## Cu<sub>7</sub>As in Fm-3m
r²SCAN results
electrons per atom (filled shells, Cu 3d): 9.8
band centre from the Fermi level (filled shells, Cu 3d): -3.24 eV
electrons per atom (filled shells, As 4s): 1.8
band centre from the Fermi level (filled shells, As 4s): -11.70 eV
electrons per atom (filled shells, As 4p): 3.9
band centre from the Fermi level (filled shells, As 4p): -5.18 eV

## ordered Ti<sub>2</sub>Ga<sub>2.5</sub>Al<sub>0.5</sub> in P4/m
r²SCAN results
mean interband ε2 from 800 to 2500 nm: 32

## Ni<sub>9</sub>MgSb<sub>2</sub> in P4/mmm
r²SCAN results
net spin moment (with spin-orbit coupling): 0.95 μB per formula unit

## Au<sub>3</sub>HfSc<sub>2</sub> in Cmmm
r²SCAN results
quadrupole coupling size (Hf): 441 MHz
highest NQR line (Hf): 93.1 MHz

## Co<sub>3</sub>W in I4/mmm
r²SCAN results
bulk modulus: 277 GPa

## K₂Cu(CO₃)(PO₄) in P1̄
r²SCAN results
volume: 15.1 Å³ per atom

## AlZnV<sub>6</sub> in Amm2
r²SCAN results
electrons per atom (filled shells, V 3d): 4.0
band centre from the Fermi level (filled shells, V 3d): -1.49 eV
electrons per atom (filled shells, Zn 3d): 9.9
band centre from the Fermi level (filled shells, Zn 3d): -7.00 eV
electrons per atom (filled shells, Al 3p): 2.8
band centre from the Fermi level (filled shells, Al 3p): -2.60 eV

## MgPbKCl<sub>6</sub> in P-31c
r²SCAN+rVV10 results
distance to the next valence band of its spin: 0.00 eV

## Ag<sub>4</sub>PdBa<sub>7</sub> in Cm
r²SCAN results
states at the Fermi level per eV per atom of its element (Ba 5d): 0.77
states at the Fermi level per eV per atom of its element (Pd 4d): 0.033
states at the Fermi level per eV per atom of its element (Ag 4d): 0.015

## NiP<sub>5</sub>O<sub>14</sub> in P2<sub>1</sub>/c
r²SCAN+U shifted to the HSE06 gap results
refractive index at 589 nm (along b): 1.32
refractive index at 589 nm (perpendicular to the bc plane): 1.43
refractive index at 589 nm (along c): 1.62

## Hg<sub>2</sub>BaO<sub>2</sub>Cl<sub>2</sub> in P4/mbm
r²SCAN shifted to the HSE06 gap results
refractive index at long wavelengths: 2.01
electronic permittivity: 4.03
refractive index at 589 nm: 2.07
birefringence at long wavelengths: 0.086
birefringence at 589 nm: 0.096
Abbe number: 24

## PmCeRb<sub>2</sub>S<sub>4</sub> in P2/m
r²SCAN+rVV10 results
net moment without the 4f moments of Pm: 1 μB per formula unit
magnetisation without the 4f moments of Pm: 0.050 T

## Au<sub>2</sub>Ho<sub>5</sub>Sb in I4/mcm
r²SCAN results
mean Bader charge (Ho): 1.35 e
mean Bader charge (Au): -2.28 e
mean Bader charge (Sb): -2.06 e

## MgSc<sub>3</sub>O in Pm
r²SCAN results
volume: 19.9 Å³ per atom

## PtRhV<sub>6</sub> in Pm-3
r²SCAN results
remark: metallic, and in good metals electrons carry most of the heat
bulk over shear modulus: 2.11
longitudinal sound speed: 6.43 km/s
transverse sound speed: 3.46 km/s
mean sound speed: 3.87 km/s
Debye temperature: 483 K
minimum lattice thermal conductivity: 1.3 W/(m K)

## Sr2Pt in P-62m
r²SCAN results
nearest neighbours (Sr–Pt): 3.11 Å

## Sc<sub>8</sub>CSe<sub>3</sub>S<sub>4</sub> in R-3m
r²SCAN results
bulk modulus: 101 GPa

## SnCdAg<sub>2</sub>Se<sub>2</sub>S<sub>2</sub> in Fmm2
r²SCAN+rVV10 results
mean Bader basin volume (Ag): 22.9 Å³
mean Bader basin volume (Cd): 21.3 Å³
mean Bader basin volume (Sn): 20.2 Å³
mean Bader basin volume (Se): 31.9 Å³
mean Bader basin volume (S): 27.6 Å³

## Ga<sub>2</sub>RhLa<sub>5</sub> in Pbam
r²SCAN results
colour CIELAB (L*): 80
colour CIELAB (a*): -2
colour CIELAB (b*): 4
colour CIELAB (C*): 4

## HfSrGe<sub>2</sub>O<sub>7</sub> in C2
r²SCAN results
mean Bader basin volume (Sr): 16.8 Å³
mean Bader basin volume (Hf): 10.2 Å³
mean Bader basin volume (Ge): 7.9 Å³
mean Bader basin volume (O): 15.6 Å³

## KScSeS in R3m
r²SCAN shifted to the HSE06 gap results
refractive index at 589 nm (across c): 2.55
refractive index at 589 nm (along c): 2.31

## Ni<sub>3</sub>Tm<sub>2</sub>B<sub>6</sub> in Cmmm
r²SCAN results
width of hyperbolic range: 0.00 eV
mean interband ε2 from 800 to 2500 nm: 36

## Sr2Au4InSn3 in P-4m2
r²SCAN results
interband ε2 (3 eV): 10
interband ε2 (5 eV): 5.3

## Sr2Ag2BiAs in P-6m2
r²SCAN+rVV10 results
bulk modulus: 48 GPa

## Ba4Al3Sn in Pmm2
r²SCAN results
nearest neighbours (Al–Al): 2.67 Å
nearest neighbours (Al–Sn): 2.84 Å
nearest neighbours (Ba–Al): 3.58 Å
nearest neighbours (Ba–Sn): 3.63 Å

## Sc<sub>2</sub>GeSb in Cmcm
r²SCAN results
states at Fermi level with spin-orbit coupling: 0.33 per eV per atom

## Sn<sub>6</sub>Nb<sub>6</sub>Sc in P6/mmm
r²SCAN results
energy of formation: -0.30 eV per atom

## LaRhSb in Pnma
r²SCAN results
plasma frequency: 2.94 eV
rms Fermi velocity: 3.23 ×10⁵ m/s
resistivity times mean free path: 19.5 ×10⁻¹⁶ Ω m²
lowest plasma frequency: 2.53 eV
highest plasma frequency: 3.60 eV
resistivity times mean free path along best axis: 12.7 ×10⁻¹⁶ Ω m²

## MoNiCs<sub>2</sub>Se<sub>4</sub> in Fddd
r²SCAN+rVV10 results
nearest neighbours (Ni–Se): 2.34 Å
nearest neighbours (Mo–Se): 2.36 Å
nearest neighbours (Cs–Se): 3.60 Å

## MnNaP in P4/nmm
r²SCAN results
electrons per atom (filled shells, Mn 3d): 5.6
band centre from the valence band top (filled shells, Mn 3d): -2.93 eV
electrons per atom (filled shells, P 3p): 4.5
band centre from the valence band top (filled shells, P 3p): -2.84 eV

## ZnPd<sub>3</sub>La<sub>2</sub>As<sub>4</sub> in P-4m2
r²SCAN results
resistivity times mean free path along worst axis: 41.5 ×10⁻¹⁶ Ω m²

## La2MgPd4Sb3 in P-4m2
r²SCAN results
absorption of a small sphere in water (400 to 700 nm): 19 μm²/μm³
absorption of a small sphere in water (700 to 1350 nm): 8.5 μm²/μm³